First-principles data

Mg2Zn3Se4Te in R3m, -2.4% uniaxial strain along [1-100] / r²SCAN / lowest Γ-point phonon frequency excluding acoustic modes (imaginary reported as negative): 27.34 cm⁻¹
F₆IrPb in R3̄ / r²SCAN / lowest Γ-point phonon frequency excluding acoustic modes (imaginary reported as negative): 77.51 cm⁻¹
niobium diphosphide (NbP₂) in C2/m, under biaxial strain of -1% in the (001) plane / r²SCAN / lowest Γ-point phonon frequency excluding acoustic modes (imaginary reported as negative): 175.8 cm⁻¹
L21 AlNi₂Ta / r²SCAN / lowest Γ-point phonon frequency excluding acoustic modes (imaginary reported as negative): 126.5 cm⁻¹
CaHf₂N₄Sr in P4mm, under biaxial strain of -0.8% in the (001) plane / r²SCAN+D3(BJ) / lowest Γ-point phonon frequency excluding acoustic modes (imaginary reported as negative): -34.78 cm⁻¹ / average electronic part of the relative permittivity: 6.007 / long-wavelength refractive index n_∞ averaged over polarisation directions: 2.451 / birefringence n_∥ − n_⊥ relative to the optic axis: 0.036
Mg₂PbSb₄Si in I4̄, under biaxial strain of +1.6% in the (001) plane / PET-MAD-S 1.6+D3(BJ) (machine-learned potential) / lowest Γ-point phonon frequency excluding acoustic modes (imaginary reported as negative): 42.23 cm⁻¹
GeSi₃ in Pmn2₁ / GGA-PBEsol / lowest Γ-point phonon frequency excluding acoustic modes (imaginary reported as negative): 94.18 cm⁻¹ / lattice thermal conductivity at 300 K, averaged over x, y and z: 53.14 W m-1 K-1 / isotropic average of the lattice thermal conductivity tensor at 300 K in the absence of isotopic disorder: 58.00 W m-1 K-1 [measured: Si0.75Ge0.25 (alloy, amorphous): thermal conductivity 0.76 W/(m K) (298 K, cross-plane, sputtered film)]
Ge₄Sn in R3m, uniaxial [0001] strain of +1.6%, laterally clamped / r²SCAN / lowest Γ-point phonon frequency excluding acoustic modes (imaginary reported as negative): 40.23 cm⁻¹
SrCuPF in P4/nmm, on the lattice of SrCuAsF / PET-MAD-S 1.6 (machine-learned potential) / lowest Γ-point phonon frequency excluding acoustic modes (imaginary reported as negative): 72.89 cm⁻¹
Sr3MgN in Pm-3m / SOGGA / lowest Γ-point phonon frequency excluding acoustic modes (imaginary reported as negative): 89.35 cm⁻¹
In3As2Sb in Cmc21 / r²SCAN / lowest Γ-point phonon frequency excluding acoustic modes (imaginary reported as negative): 32.13 cm⁻¹ / lattice thermal conductivity at 300 K, averaged over x, y and z: 10.68 W m-1 K-1 / isotropic average of the lattice thermal conductivity tensor at 300 K in the absence of isotopic disorder: 10.70 W m-1 K-1
CoCuGaSc in F4̄3m / r²SCAN (remark: doubtful: a missing or small moment may come from starting with too little spin, or none) / lowest Γ-point phonon frequency excluding acoustic modes (imaginary reported as negative): 126.0 cm⁻¹ / electron-phonon coupling strength λ: 0.567 / electron mean free path λ (300 K): 3.154 nm
Li₆S₂Se in I4/mmm / GGA-PBEsol / lowest Γ-point phonon frequency excluding acoustic modes (imaginary reported as negative): 117.3 cm⁻¹
MgSe₅Sn₄ in R3̄m, under biaxial strain of +0.5% in the (0001) plane / GGA-PBEsol / lowest Γ-point phonon frequency excluding acoustic modes (imaginary reported as negative): 40.85 cm⁻¹
Y2C electride in R-3m, +4.5% shear strain between [11-20] and [1-100] / PET-OMat-S (machine-learned potential) / lowest Γ-point phonon frequency excluding acoustic modes (imaginary reported as negative): 128.6 cm⁻¹
Cs₂CuF₆K in Fm3̄m, under biaxial strain of -0.8% in the (111) plane / r²SCAN / lowest Γ-point phonon frequency excluding acoustic modes (imaginary reported as negative): 68.20 cm⁻¹
AgAlP₂SSe₅ in P1 / HSE06+D3 / lowest Γ-point phonon frequency excluding acoustic modes (imaginary reported as negative): 34.10 cm⁻¹
tungsten trichloride (WCl₃) in R3̄c / GGA-PBEsol (remark: doubtful: a missing or small moment may come from starting with too little spin, or none) / lowest Γ-point phonon frequency excluding acoustic modes (imaginary reported as negative): 101.9 cm⁻¹
Sb2S2Se in R-3m, -1.5% biaxial strain in the (0001) plane / rVV10 / lowest Γ-point phonon frequency excluding acoustic modes (imaginary reported as negative): 52.68 cm⁻¹
LuRu₃Ta₂ in P4/mmm / PET-OMAD-S (machine-learned potential) / lowest Γ-point phonon frequency excluding acoustic modes (imaginary reported as negative): 67.89 cm⁻¹
beta-strontium carbodiimide / r²SCAN / lowest Γ-point phonon frequency excluding acoustic modes (imaginary reported as negative): 207.0 cm⁻¹
potassium niobium oxide (KNbO₃) in P4mm, [001] axis strained uniaxially by +1% / r²SCAN / lowest Γ-point phonon frequency excluding acoustic modes (imaginary reported as negative): -95.79 cm⁻¹ / average electronic part of the relative permittivity: 4.980 / long-wavelength refractive index n_∞ averaged over polarisation directions: 2.232 / birefringence n_∥ − n_⊥ relative to the optic axis: -0.240 [measured: unstrained KNbO3 (Amm2): electronic permittivity 4.69, refractive index 2.2 (single crystal, at 633 nm); unstrained KNbO3 (orthorhombic, Amm2): size of the birefringence 0.1323 (single crystal, at 1064 nm)]
Cd₂GeTe₄ in I4̄ / r²SCAN / lowest Γ-point phonon frequency excluding acoustic modes (imaginary reported as negative): 43.82 cm⁻¹
SSeTe₂Zn₄ in Cm, [010] axis strained uniaxially by +3% / Stillinger-Weber (force field) / lowest Γ-point phonon frequency excluding acoustic modes (imaginary reported as negative): 78.60 cm⁻¹
awaruite (FeNi₃), under biaxial strain of +2.4% in the (001) plane / GGA-PBEsol / lowest Γ-point phonon frequency excluding acoustic modes (imaginary reported as negative): 177.4 cm⁻¹
hexagonal Sb₂Te, uniaxial [11̄00] strain of +1.6%, laterally clamped / r²SCAN+D3(BJ) / lowest Γ-point phonon frequency excluding acoustic modes (imaginary reported as negative): 21.35 cm⁻¹
ZnGePAs in R3m / r²SCAN (remark: metallic, and in good metals electrons carry most of the heat; the lattice part leaves out scattering by electrons, so may be too high) / lowest Γ-point phonon frequency excluding acoustic modes (imaginary reported as negative): 70.12 cm⁻¹ / lattice thermal conductivity at 300 K, averaged over x, y and z: 21.66 W m-1 K-1 / κ_lat ⊥ c at 300 K: 26.18 W m-1 K-1 / c-axis lattice thermal conductivity at 300 K: 12.62 W m-1 K-1 / isotropic average of the lattice thermal conductivity tensor at 300 K in the absence of isotopic disorder: 23.09 W m-1 K-1
V2Co3Ni in Cmmm, at 2.5 GPa / GGA-PBEsol / lowest Γ-point phonon frequency excluding acoustic modes (imaginary reported as negative): 153.4 cm⁻¹
HfNbO₄ in I4̄m2 / MACE-MPA-0 (machine-learned potential) / lowest Γ-point phonon frequency excluding acoustic modes (imaginary reported as negative): 77.06 cm⁻¹
S₂Sn₅Te₃ in Cm, under biaxial strain of +1% in the (001) plane / r²SCAN / lowest Γ-point phonon frequency excluding acoustic modes (imaginary reported as negative): 33.78 cm⁻¹
B₂NP in P3m1 / r²SCAN / lowest Γ-point phonon frequency excluding acoustic modes (imaginary reported as negative): 286.5 cm⁻¹ / lattice thermal conductivity at 300 K, averaged over x, y and z: 38.17 W m-1 K-1 / κ_lat ⊥ c at 300 K: 33.26 W m-1 K-1 / c-axis lattice thermal conductivity at 300 K: 47.99 W m-1 K-1 / isotropic average of the lattice thermal conductivity tensor at 300 K in the absence of isotopic disorder: 39.46 W m-1 K-1
fluorite-type nickel disilicide, under biaxial strain of -2.25% in the (110) plane / HISS / lowest Γ-point phonon frequency excluding acoustic modes (imaginary reported as negative): 316.4 cm⁻¹